Sr3Rh2Cu (space group R-3c), neutral Cu interstitial, 24-atom cell / GAM / density of states within about 0.4 eV of the Fermi level 0.654 states/eV per atom
Magnéli phase Ti5O9, substitutional In impurity at the Ti site (In_Ti) (site 1 of 6), site fraction 1/10 / HSE06 (remark: doubtful: it includes the strain energy of another functional's geometry) / substitution energy 4.04 eV
LaYRuPd (space group F-43m), substitutional Ag impurity at the Ru site (Ag_Ru), site fraction 1/8 / r²SCAN+rVV10 (remark: doubtful) / substitution energy -0.24 eV
HfTiWGe6 (space group P2), neutral Ti-on-W antisite (Ti_W), calculated in a cell of 36 atoms / r2SCAN / mean outward shift of the defect site's first shell of neighbours 0.000 Å / largest shift of a host atom 0.028 Å
Hf2Zr2WC5 (space group R3m), substitutional Na impurity at the Hf site (Na_Hf) (site 2 of 2), site fraction 1/6 / r²SCAN+SOC (remark: doubtful: it includes the strain energy of another functional's geometry) / substitution energy 7.05 eV
Li2BaCd2Si2 (space group C2/m) / r2SCAN / density of states within about 0.4 eV of the Fermi level 0.218 states/eV per atom
Au4In (space group C2/m), neutral missing Au atom (v_Au), calculated in a cell of 30 atoms / HSE06 / density of states within about 0.4 eV of the Fermi level 0.252 states/eV per atom
ordered Sc0.625Al0.375N (space group P4mm), neutral interstitial O atom (O_i), calculated in a cell of 32 atoms / DD-RSH-CAM / calculated widest gap near the Fermi level 1.771 eV / calculated gap between filled and empty levels 1.771 eV
Na2CdSiSe4(100) slab (space group I-42m), 11.2 Å slab / vdW-DF3-opt2 / electron affinity 4.16 eV
Cs2GeBr3Cl2I (space group Cm) / PBEsol / volume 33.9 Å³ per atom
Nb4GaGe(101) slab (space group P4/mcc), 8.0 Å slab / vdW-DF2 / density of states within about 0.2 eV of the Fermi level 0.897 states/eV per atom
Ca2VIr3 (space group P63/mmc), Mo substituting for V, 1 in 6 / PBEsol / substitution energy 0.48 eV
Ge2Si7C(11-20) slab (space group R3m), 7.5 Å slab / PBEsol / density of states within about 0.2 eV of the Fermi level 0.317 states/eV per atom
ordered YTe0.5S0.5(11-20) slab (space group P6_3/mmc), 6.0 Å slab / r2SCAN / surface energy 0.94 J/m²
BaAl4Se7 (space group Pc), neutral missing Al atom (v_Al) (site 1 of 4), calculated in a cell of 24 atoms / vdW-DF-C09 / net spin moment of the cell 1 μB / largest spin moment on one atom 0.509 μB
SrAuGa2Sn(100) slab (space group Imm2), 8.7 Å slab / mBEEF (remark: doubtful) / density of states within about 0.2 eV of the Fermi level 0.504 states/eV per atom
LiTiIrSn (space group F-43m) / r²SCANh / calculated band gap 1.82 eV
ScAl2N3 (space group Cm) / PBEsol / calculated band gap 3.45 eV
ordered GaP0.2Sb0.8(100) slab (space group Imm2), 8.5 Å slab / HSE06 (remark: doubtful: it includes the strain energy of another functional's geometry) / surface energy 0.53 J/m²
Mg3MnN3 (space group P-3), neutral Mg interstitial (Mg_i), calculated in a cell of 42 atoms / PBEsol+U / net spin moment of the cell 0.001 μB / largest spin moment on one atom 2.407 μB
ordered SrNa2Se0.5S1.5 (space group Cm) / PBEsol (remark: doubtful) / hole mass (harmonic mean over directions) 0.933 m_e
ordered Mg0.5Hg0.25Zn0.25Te (space group P-4m2), substitutional Ga impurity at the Hg site (Ga_Hg), site fraction 1/4 / r²SCAN+D3(BJ) (remark: doubtful) / net spin moment of the cell 0.250 μB / largest spin moment on one atom 0.055 μB
Nb2AlC MAX phase (space group P6_3/mmc), substitutional Hg impurity at the Al site (Hg_Al), site fraction 1/8 / optB88-vdW (remark: doubtful: it includes the strain energy of another functional's geometry) / substitution energy 0.21 eV
ScAuSi (space group P-6m2), neutral Sc vacancy (site 2 of 2), 24-atom cell / r2SCAN (remark: doubtful: the average over energy may be far from the value at the Fermi level itself, and can even change the other way) / density of states within about 0.4 eV of the Fermi level 0.353 states/eV per atom
SrRuFeO6 (space group P312) / WC (remark: doubtful: it includes the strain energy of another functional's geometry) / formation energy -1.60 eV per atom
rock-salt HfC (space group Fm-3m), Pd substituting for Hf, 12.5% Pd / optB88-vdW / density of states within about 0.4 eV of the Fermi level 0.164 states/eV per atom
Ca6SeTe2S3 (space group C2) / SOGGA11 (remark: doubtful) / electron effective mass 0.39 electron masses
YWN3(001) slab (space group C2/c), 8.7 Å slab / TM (remark: doubtful: it includes the strain energy of another functional's geometry) / surface energy 1.81 J/m²
Ba4Ti3O10 (space group Fmm2), H substituting for O (site 2 of 4), 1 in 20 / HSE06 / calculated gap between filled and empty levels 0.000 eV
GaAl5N6 (space group P3m1) / LDA / calculated widest gap near the Fermi level 3.542 eV / calculated gap between filled and empty levels 3.542 eV
PtCuAl4 (space group C2/m), (001) surface, 7.0 Å film / PET-OMAD-S (machine-learned potential) / surface energy 1.82 J/m²
Ga5N4As (space group R3m), substitutional P impurity at the N site (P_N) (site 2 of 4), site fraction 1/16 / PBEsol / density of states within about 0.4 eV of the Fermi level 0.109 states/eV per atom